First-principles data

Task: estimate the DFT (r2SCAN) result for ScFe6Be6 (Immm).
Answer: formation energy -0.1 eV per atom

Q: What does hybrid DFT (HSE06) give for Na2LiSe3 (Pm) (no spin)?
A: The atomic volume is 24 A^3/atom.

Task: estimate the DFT (r2SCAN) result for SrLu2GeO6 (P21).
Answer: formation energy -3.1 eV per atom

Q: What does DFT (r2SCAN) give for Mg2Mn2Fe6As5 (P4)?
A: The largest atomic magnetic moment is 4.00 μB, the net magnetization is 0.44 T, the abs(P(EF)) is 50 % and the E(lowest non-FM order) − E(FM) is -72.8 meV per magnetic atom.

Task: estimate the hybrid DFT (HSE06) result for Mg4Sb2O9 (P-3c1).
Answer: calculated Eg^dir 4.85 eV

Q: What does hybrid DFT (HSE06) give for simmonsite Na2LiAlF6?
A: The calculated band gap Eg is 9.9 eV.

Q: What does DFT (r2SCAN) give for CsTiVF6 (Imma)?
A: The largest atomic magnetic moment is 2.17 μB, the net magnetization is 0.32 T and the E(lowest non-FM order) − E(FM) is 9 meV per magnetic atom.

Task: estimate the r2SCAN+rVV10 result for AgHgPd2Te2 (P4mm).
Answer: theoretical density 10.12 g cm⁻³, decomposition energy (negative if stable) 113 meV atom⁻¹, atomisation energy per atom 3.13 eV per atom and D(EF) 0.38 per eV per atom

Task: estimate the DFT-PBE result for Fe4BeP (I422).
Answer: theoretical density 6.93 g cm⁻³, decomposition energy (negative if stable) -2 meV atom⁻¹, atomisation energy per atom 4.79 eV per atom and D(EF) 0.75 per eV per atom

Task: estimate the r2SCAN+U result for Ni2RhTiO6 (R3).
Answer: formation energy -1.7 eV per atom

Task: estimate the PBEsol+DMFT at 600 K, paramagnetic result for MnAs2O6 (P-31m).
Answer: largest instantaneous local magnetic moment along one axis from DMFT 4.89 μB, max. long-lived local moment mz (DMFT, PM phase) 4.9 μB and calculated energy gap of the paramagnetic state from dynamical mean-field theory 3.3 eV

Task: estimate the DFT-PBE result for VAlB (Cmcm).
Answer: formation energy -0.5 eV per atom